Simulation summary

| Compound | Symmetry | Method | Result |
|---|---|---|---|
| InTeF | P2$_{1}$/m, monoclinic | r2SCAN+rVV10 | layer thickness between outermost nuclei 3.92 Å; layer spacing in the crystal 6.16 Å; shortest contact between layers 3.59 Å |
| FeGeF4 | C2/c | r2SCAN+U+rVV10 | layer thickness between outermost nuclei 4.44 Å; layer spacing in the crystal 6.78 Å; shortest contact between layers 3.32 Å |
| scandium oxide bromide | Pmmn, orthorhombic | r2SCAN+rVV10 | layer thickness between outermost nuclei 5.79 Å; layer strain when freed 0.0 %; layer spacing in the crystal 8.66 Å; shortest contact between layers 3.90 Å |
| IrPCl$_{2}$ | P3m1, trigonal | r2SCAN+rVV10 | layer thickness between outermost nuclei 4.67 Å; layer strain when freed 0.0 %; layer spacing in the crystal 7.61 Å; shortest contact between layers 3.56 Å |
| metatelluric acid | P2$_{1}$/c, monoclinic | r2SCAN+rVV10 | layer thickness between outermost nuclei 4.10 Å; layer spacing in the crystal 5.21 Å; shortest contact between layers 2.36 Å |
| CrGeSe$_{4}$ | C2/m, monoclinic | r2SCAN+rVV10 | layer thickness between outermost nuclei 3.02 Å; layer spacing in the crystal 5.89 Å; shortest contact between layers 3.63 Å |
| Ni$_{2}$HfTe$_{3}$ | P2$_{1}$/m, monoclinic | r2SCAN+rVV10 | layer thickness between outermost nuclei 3.81 Å; layer spacing in the crystal 6.76 Å; shortest contact between layers 3.90 Å |
| NbTeSe | P3m1, trigonal | r2SCAN+rVV10 | layer thickness between outermost nuclei 3.46 Å; layer strain when freed 0.0 %; layer spacing in the crystal 6.58 Å; shortest contact between layers 3.75 Å |